1. ZnHf6Sb2 (space group P-62m): DFT-r2SCAN ΔHf -0.5 eV atom⁻¹